DFT results

TlLa4Se3 (space group I4/mmm)
functional: DFT (PBEsol)
V/N: 28.9 Å³ per atom